Simulation summary

rVV10 run on AgBr₆CuIr (R3, #146), biaxially strained by -2.4% in the (0001) plane (remark: doubtful: the smearing may have much effect on the result) finished: net magnetization = 0.1 μB/atom
r²SCAN run on Cd₂Mg₂S₃Se (Pmm2, #25) finished: computed band gap = 2.4 eV